Simulation summary

Within G0W0+BSE, MgS (space group F-43m, no. 216) is found to have a refractive index at 589 nm with excitons of 2.171. Experiment gives MgS (Fm-3m) a refractive index of 2.271 (at 589 nm, 298 K).
Within HSE06+BSE, Sn3Cl4Br2 (space group P-3m1) is found to have a refractive index at 589 nm with excitons of 2.519.
ilmenite-type ZnSiO<sub>3</sub> (biaxial ε<sub>∥</sub> = +1%, (10-10) plane) was studied in HSE06+BSE, where its refractive index at 589 nm with excitons equals 1.937. As measured, unstrained ZnSiO3 (amorphous) has a refractive index of 1.65 (at 589 nm).
Within HSE06+BSE, Ruddlesden-Popper Sr2SnO4 (space group I4/mmm) (-1% uniaxial strain along [110]) is found to have a refractive index at 589 nm with excitons of 2.021.
Within HSE06+BSE, La2Sc3LuO9 (space group P3m1) is found to have a refractive index at 589 nm with excitons of 2.155.
Within HSE06+BSE, Ba<sub>3</sub>SrGe<sub>2</sub>O<sub>8</sub> (space group Amm2, no. 38) is found to have a refractive index at 589 nm with excitons of 2.143.
Within HSE06+BSE, CH4N2Se (space group Pmc21) (on the lattice of CH4N2S) is found to have a refractive index at 589 nm with excitons of 2.103.
Within HSE06+BSE, AlB<sub>4</sub>N<sub>5</sub> (space group I-4, no. 82) (ε_[001] = -1.5%, uniaxial) is found to have a refractive index at 589 nm with excitons of 2.169.
orthorhombic YAlO<sub>3</sub> (+1% biaxial strain parallel to (001), zero out-of-plane strain) was studied in HSE06+BSE, where its refractive index at 589 nm with excitons equals 2.028. Experimentally, unstrained YAlO3 (Pnma) has a refractive index of 1.95 (single crystal, at 370 nm, Ce-activated).
CdGeTeO<sub>6</sub> (space group P312, no. 149) was studied in G0W0+BSE, where its refractive index at 589 nm with excitons equals 1.907.
Within HSE06+BSE, Zn<sub>4</sub>P<sub>6</sub>N<sub>12</sub>S (space group I-43m, no. 217) (ε_[111] = -4.5%, uniaxial) is found to have a refractive index at 589 nm with excitons of 2.146.
Within HSE06+BSE, Ba2LuO3F (space group P4/nmm) is found to have a refractive index at 589 nm with excitons of 1.891.
Within HSE06+BSE, α-PbO2-type SnO2 (space group Pbcn) is found to have a refractive index at 589 nm with excitons of 2.104. Experimentally, SnO2 (P42/mnm) has a refractive index of 2 (mean index).
La<sub>2</sub>ScGaO<sub>6</sub> (space group C2/m, no. 12) (constrained to the La<sub>2</sub>ScAlO<sub>6</sub> lattice) was studied in G0W0+BSE, where its refractive index at 589 nm with excitons equals 2.209.
Mg<sub>2</sub>HfGeO<sub>6</sub> (space group R3, no. 146) (ε_[0001] = +1.2%, uniaxial) was studied in HSE06+BSE, where its refractive index at 589 nm with excitons equals 2.006.
Within HSE06+BSE, GaAl4N5 (space group I4/m) (-1.5% uniaxial strain along [100]) is found to have a refractive index at 589 nm with excitons of 2.407.